[HSE06+D3(BJ)] Au2SnTe3 [Cmc21] (remark: doubtful: the cells may differ in a second way, such as a distortion that only some of them made, so their differences needn't come from the stated change): heat of formation = -0.01 eV/atom
[r²SCAN] Pd6Pt2Ag [Immm]: volume per atom = 15.2 Å³/atom
[r²SCAN] Co8Sn [I4/mmm]: ρ_calc = 9.195 g/cm³, mean nearest-neighbor separation = 2.410 Å, lattice parameter a = 7.667 Å, cell length c = 3.626 Å, mean Co-site bond distance (CN = 12) = 2.550 Å
[optB88-vdW] PdCd [Pm-3m] (remark: doubtful): Fermi velocity averaged over the Fermi surface = 7.770 10⁵ m/s
[RPA@r²SCAN] VCu3 [Fm-3m]: heat of formation = 0.14 eV/atom
[PET-OMAD-S (machine-learned potential)] Be4CdS5 [I-4m2]: elastic stiffness constant C44 = 53.75 GPa, Poisson's ratio from the Hill-averaged bulk and shear moduli = 0.268, longitudinal wave velocity of the polycrystalline aggregate = 6.769 km/s, isotropic aggregate VS = 3.810 km/s, Debye characteristic temperature from elastic data = 501.5 K
[r²SCAN] Mo2MnVPt4 [Cmmm] (remark: doubtful): lattice parameter a = 5.456 Å, cell length b = 7.967 Å, cell length c = 5.441 Å, ρ_calc = 15.14 g/cm³, mean nearest-neighbor separation = 2.713 Å
[rVV10] Ir3PtAl4 [P4/mmm]: D(E) averaged from about 0.2 eV below to about 0.2 eV above EF = 0.197 states/eV per atom